Calculated properties

Compound; System; Functional; Remark; Result
non-crystalline InGaZnO4; "O atom (bonded to 3 Ga; 3.03 Å from the defect) at interstitial H (charge -1; as H on metal; nearest metals Ga at 1.6 Å, Zn at 1.7 Å, In at 2.9 Å, Zn at 3.0 Å and Zn at 3.5 Å)"; r2SCAN meta-GGA; "not checked against measurements; a learned potential made the glass; usually not the lowest form at this charge; includes a lasting rearrangement of the glass; without the cell's charged background, about 0.2 eV higher per unit of positive charge; with the core hole its sign may differ"; "initial-state O 1s binding energy relative to the average for oxygen in the defect-free film 0.22 eV; initial-state oxygen 1s core-electron binding energy minus that of the same atom without the defect 0.17 eV"
free pair of neutral boron and gallium atoms; lowest electronic state found, relative to the separated-atom limit; scalar-relativistic r²SCAN; not checked against measurements; "V(r = 0.35 Å) 885.1 eV; V(r = 0.4 Å) 641.1 eV; V(r = 0.45 Å) 469.2 eV; V(r = 0.5 Å) 343.9 eV; V(r = 0.6 Å) 188.0 eV; V(r = 0.7 Å) 109.0 eV"
4H-SiC; W dopant on a Si site, site 2a, first coordination shell 4 × C, average site–C distance 1.88 Å; r²SCAN with HSE06 band edges; such peaks were too low in GaN; luminescence band maximum for radiative capture of a hole by the defect with charge 0 1.45 eV
clean (0001) facet of Ru; isopropoxodimethylaluminium adsorbed, surface cell area 1.01 nm²; RPBE//r²SCAN+rVV10; not checked against measurements; adsorption energy for molecular (undissociated) adsorption, negative if favourable -0.12 eV
gas-phase dissociative electron attachment e⁻ + HfCl3(NEt2) → HfCl2(NEt2)⁻ + Cl; -; ωB97M-V//ωB97X-D3(BJ); not checked against measurements; reaction threshold energy from thermochemistry at 0 K 4.51 eV
the aqueous cleavage of the Si-O bond of Si(OSiH3)2F-OSiH3 (a cluster model of SiO2) by H2SO4; 3 further explicit waters, etchant at 1 mol/L, its parts already together, associative path; ωB97M-V/SMD//B3LYP-D4; "this method missed its lab check; the change with temperature is unreliable"; "effective activation Gibbs energy at 80 °C (maximum rise above the lowest preceding minimum, reactants included) 87.3 kJ/mol; log10 of the reaction rate per bond in 1/s from the Eyring equation at 80 °C with the preassociated etchant complex at 1 M 0.0; effective activation Gibbs energy at 160 °C (maximum rise above the lowest preceding minimum, reactants included) 104.3 kJ/mol; log10 of the reaction rate per bond in 1/s from the Eyring equation at 160 °C with the preassociated etchant complex at 1 M 0.4"
ζ′-Au5Sn; geometry optimized at the r²SCAN level; r²SCAN+SOC; -; "product of bulk resistivity and electron mean free path for current along a, with constant mean free path 11.5 ×10⁻¹⁶ Ω m²; (ρ₀λ)_c, constant mean free path 16.0 ×10⁻¹⁶ Ω m²; ρλ product (constant mean free path, from the direction-averaged conductivity) 12.7 ×10⁻¹⁶ Ω m²"
clean (110) facet of Mo; "reaction MoO2Cl2 → MoO2Cl* + Cl* at a full inhibitor layer of aniline (bound by aniline → C6H6N* + ½ H2; 2.6 per nm²), surface cell area 1.54 nm²"; r²SCAN+rVV10; not checked against measurements; reaction energy to the adsorbed products, relative to the separated reactants -0.43 eV
gas-phase reaction Pd(mmp)2 → Pd(mmp) + mmp; mmp: 1-methoxy-2-methyl-2-propoxo; a collision-limit estimate on PBE0-D3(BJ); not checked against measurements; "upper-limit estimate of log10(k∞ / s⁻¹) at T = 200 °C -10.4; upper-limit estimate of log10(k∞ / s⁻¹) at T = 300 °C -4.7; upper-limit estimate of log10(k∞ / s⁻¹) at T = 400 °C -0.7"
rearranged a-Si3N4 slab with NH2 and NH species; one impact of a neutral 25 eV Ar atom, incidence ⊥ surface, N 1.12 Å off the incident axis at depth 4.2 Å, Si 0.41 Å off it at depth 5.2 Å, slab T = 0 K, depth from the top host atom (+ below, − above); r²SCAN molecular dynamics; "one trajectory, not a mean; a learned potential made the glass"; "projectile depth at 37.5 fs 2.83 Å; projectile depth at 41.9 fs 3.20 Å; projectile depth at 71.9 fs 4.14 Å; projectile depth at 127.4 fs 3.15 Å; projectile depth at 184.4 fs 1.51 Å; projectile depth at 233.9 fs -0.38 Å"
H_O in a-InZnO (In:Zn = 5:1); two H–In bonds (1.90 Å, 1.91 Å), first O neighbour of H at 2.42 Å, defect in the +1 charge state; r2SCAN meta-GGA; "a learned potential made the glass; this method's wavenumbers just missed their lab check"; "highest harmonic vibrational frequency of H 1330 cm-1; net Bader charge of H -0.44 e"
cubic diamond (C); substitutional Si next to substitutional N, lowest formation energy configuration for each q; DD-r²SCAN; -; "lowest of the three principal elastic dipole components, charge -1, Fermi level pinned to the VBM (positive = lattice dilation) 7.5 eV; intermediate principal value of the force dipole tensor (elastic dipole, positive for dilation of the crystal) in the -1 charge state, EF at the valence band top 25.5 eV; highest principal component of the elastic dipole tensor, P_max (charge state -1, Fermi level at the valence band maximum, positive for expansion of the host) 59.2 eV"